r²SCAN+rVV10 run on P-6m2 WC(11-20) on P42/mnm TaO2(101), fit 3 finished: separation work = 4.06 J/m2, shortest interatomic distance across the interface = 2.03 angstrom, work function of WC minus that of TaO₂ = 1.33 eV
r²SCAN+rVV10 run on Ge₂Sb₂Te₅(0001) on BaMg₂Sb₂(0001) finished: separation work = 0.417 J/m2, shortest interatomic distance across the interface = 3.04 angstrom, interface dipole = 6.36e-05 eV
r²SCAN+rVV10 run on fcc Co(111) on B(101̄1) finished: shortest interatomic distance across the interface = 2.07 angstrom, interface dipole = 0.291 eV
r²SCAN+rVV10 with HSE06 band edges run on WN(0001)/GdNbO₄(110) interface (remark: this method failed a lab check: a barrier's change between two metals on one substrate; 4f levels left out) finished: Ec − EF at the interface = 1.10 eV, EF − Ev at the interface = 4.08 eV
a dielectric-dependent hybrid + SOC run on interface of NaTaO₃ with AgTaO₃ (substrate: CaTiO₃(001)) (remark: this method failed a lab check: barrier for electrons) finished: conduction band lineup (AgTaO₃ measured from NaTaO₃) = -0.317 eV
HSE06 hybrid DFT run on Ge2Si2O7 [P21] finished: computed minimum direct energy gap = 5.53 eV, computed band-gap energy (incl. SOC) = 5.48 eV
r²SCAN+rVV10 run on R-3m YOF(0001) on P63/mmc WS2(0001) finished: separation work = 0.276 J/m2, shortest interatomic distance across the interface = 3.00 angstrom, interface dipole = 0.0278 eV
r²SCAN+rVV10 run on P6/mmm ZrB2(10-11) on Fm-3m MgO(100) finished: shortest interatomic distance across the interface = 2.37 angstrom, interface dipole = 1.56 eV